Calculated properties

| Compound | Symmetry | System | Theory | Remark | Result |
|---|---|---|---|---|---|
| IrPt2B2 | C2/m | (100) face, 12.1-Å-thick slab | vdW-DF | doubtful: it includes the strain energy of another functional's geometry | surface energy γ 1.6 J/m^2 |
| Li | - | film with its surfaces parallel to the (0001) planes, film thickness ~15 Å | HSE12 | - | computed E_g 0.0 eV |
| SrAg2GaS4 | I-42m | - | DFT-r2SCAN | - | unit cell dimension a 6.811 Å; lattice parameter c 7.505 Å; density ρ 4.782 g/cm3; ⟨d_NN⟩ 2.447 Å; minimum atomic pair distance r_min 2.282 Å |
| MgCu2O4 | Imma | neutral missing Cu atom (v_Cu) (4-fold site), 28-atom simulation cell, with respect to the elemental phases | DFT-HSE06 | doubtful: it includes the strain energy of another functional's geometry | energy of formation 4.3 eV |
| HfTiNbN3 | P3m1 | (11-20) surface, 6.2 Å film | DFT-r2SCAN | - | N(E) within ~0.2 eV of E_F 0.454 states/eV per atom |
| FeNb2O6 | C2/m | (010) surface, 5.6 Å film | DFT-r2SCAN | - | E_vac − E_VBM 3.7 eV |
| tetragonal NiCr2O4 | - | substitutional Pt on the Ni site (Pt_Ni), on 1 of 4 sublattice sites | DFT-PBEsol | doubtful | N(E) within ~0.4 eV of E_F 0.851 states/eV per atom; spin polarization near the Fermi level 8.32 %; total spin magnetic moment of the cell 24.76 μ_B |
| La2YIn3Se4S2 | P-1 | - | DFT-HSE06 | - | average distance from Se to its 6 nearest neighbors 3.135 Å |
| Y2Pd6P3 | P31m | neutral P self-interstitial (P_i), 33-atom simulation cell, with respect to the elemental phases | WC | doubtful: it includes the strain energy of another functional's geometry | energy of formation -0.3 eV |
| RhIn5 | Pmma | - | r2SCAN-L | - | N(E) within ~0.4 eV of E_F 0.364 states/eV per atom |
| TaRu2Ge | - | (100) film, about 8 Å thick (on the ordered crystal's own axes), with Cu for the outermost Ru | DFT-r2SCAN | - | workfunction 4.4 eV |
| ZrTiV4N2 | Imma | - | DFT-r2SCAN | - | atomic volume 12 Å³/atom |
| Cd2HfSnO6 | P2_1/c | - | TPSS | doubtful: it includes the strain energy of another functional's geometry | formation energy per atom -2.1 eV atom⁻¹ |
| La3TaO7 | P-1 | substitutional N on the O site (N_O) (site 6 of 7), on 1 of 28 sublattice sites | mTASK | - | total spin magnetic moment of the cell 1 μ_B; maximum spin magnetic moment on a single atom 0.611 μ_B |
| HgZn2SSe2 | I-4m2 | (100) face, 4.0-Å-thick slab | DFT-HSE06 | - | surface energy γ 0.2 J/m^2 |
| Sc6InAlN8 | P-42m | neutral missing Sc atom (v_Sc) (site 2 of 3), 32-atom simulation cell, with respect to the elemental phases | DFT-PBEsol | doubtful: the cell, or its vacuum, may be too small for this result | energy of formation 9.3 eV |
| FeAl6Si2 | P-62m | - | DFT (LDA) | - | N(E) within ~0.4 eV of E_F 0.368 states/eV per atom |
| SnGeO4 | Cmmm | substitutional Ga on the Ge site (Ga_Ge), on 1 of 8 sublattice sites | SG4 | - | substitutional energy 1.2 eV |
| TiMo4 | R-3m | (0001) face, 18.1-Å-thick slab | HLE17 | doubtful: the run may have ended in a false, metastable or unconverged electronic or spin state | N(E) within ~0.2 eV of E_F 0.738 states/eV per atom |
| ScNiZn3 | Pm-3m | - | SCAN | - | N(E) within ~0.4 eV of E_F 0.513 states/eV per atom |
| LuCo2Ge2 | I4/mmm | (100) face, 3.9-Å-thick slab | DFT-HSE06 | - | computed E_g 0.0 eV |
| Ta3NbRu2 | Amm2 | - | r2SCAN+D3(BJ)-ATM+SOC | - | computed E_g 0.0 eV |
| PdAgF4 | - | (100) film, about 11 Å thick ({110} on the underlying tetragonal axes), with Br for the outermost F | HSE03 | - | computed E_g 0.0 eV |
| Li2IrI2Br4 | C2/m | - | r2SCAN+D3(BJ) | - | average distance from Br to its 3 nearest neighbors 2.608 Å; average distance from I to its 3 nearest neighbors 2.829 Å |
| LiAlSe2 | Pna2_1 | (010) face, 8.3-Å-thick slab | DFT-r2SCAN | - | surface energy γ 0.5 J/m^2 |
| Y3Rh8Ga | Cm | neutral missing Y atom (v_Y) (next to 3 Ga, 12 Rh and 1 Y), calculated in a cell of 36 atoms | DFT-PBEsol | - | mean outward displacement of first-shell atoms from the defect site -0.217 Å; maximum change in position of a host atom 1.107 Å |
| AlGa7B16 | P6/mmm | - | DFT-PBEsol | - | N(E) within ~0.4 eV of E_F 0.155 states/eV per atom |
| Ag6GaAl | P4/mmm | Li substituting for Ag (next to 8 Ag and 4 Ga), 1 in 24 | MACE-MPA-0 (machine-learned potential) | - | substitutional energy -0.7 eV |
| Y2Se3 | Fddd | (001) face, 12.1-Å-thick slab | DFT-HSE06 | - | ⟨d_NN⟩ 2.778 Å; film thickness t from the outermost nuclear positions 10.17 Å; minimum atomic pair distance r_min 2.718 Å |
| NbWMo6 | P4/mmm | neutral Mo-on-Nb antisite, 32-atom cell | HSEsol | - | N(E) within ~0.4 eV of E_F 0.396 states/eV per atom |
| MgFe4Sn6 | I-42m | - | DFT-PBEsol | - | formation energy per atom -0.1 eV atom⁻¹ |
| RuCuZn2 | R-3m | (11-20) face, 13.4-Å-thick slab | r2SCAN+D3(BJ) | - | workfunction 4.2 eV |